crystal, symmetry, method, calculated band gap [eV]
In6SnBr8, "R-3, no. 148", G0W0 with spin-orbit coupling, 3.46
Li2Zr6BCl15, "I4/mmm, no. 139", HSE06, 1.73